Compound & Space group & Case & Theory & Result \\
\hline
barium aluminum niobate & Fm$\bar{3}$m & - & PBEsol & lowest optical phonon at the zone centre (negative if imaginary) 134.2 cm⁻¹; mean electronic relative permittivity 4.947; mean lattice thermal conductivity at 300 K 8.656 W/(m K); mean lattice thermal conductivity at 300 K with a single isotope of each element 8.687 W/(m K); long-wavelength refractive index (mean over directions) 2.224; birefringence (extraordinary less ordinary index) 0.000 \\
Be$_{2}$Hg$_{4}$Te$_{5}$Se & Cm & - & HSE06 & volume 29 Å³ per atom \\
CuAgIn2S4 & I-4 & - & PET-OMat-S (machine-learned potential) & volume 23 Å³ per atom \\
MgZn$_{3}$Se$_{3}$Te & P3m1 & +0.5% (11$\bar{2}$0) biaxial strain & MS1 & calculated band gap 0.9 eV \\
In$_{5}$AlAs$_{6}$ & P$\bar{4}$m2 & - & LDA & volume 27 Å³ per atom \\
Ga$_{2}$SSe$_{2}$ & Imm2 & +1% (001) biaxial strain & M06 & calculated smallest direct gap 3.007 eV \\
NiAs-type BaO & P63/mmc & - & PBEsol & volume 20 Å³ per atom \\
8H-SiC & P63mc & -1.5% uniaxial strain along [0001] & r2SCAN & energy relative to the unstrained cell 4.267 meV/atom; uniaxial stress, positive in tension -8.793 GPa \\